DFT results

We ran MACE-MPA-0 (machine-learned potential) on Ni1 Pd3 Ti4 in Cm (remark: doubtful: the cell and its end members may not have kept one structure) and found that its energy of mixing from NiTi and PdTi in the P21/m structure is 25.19 meV/atom.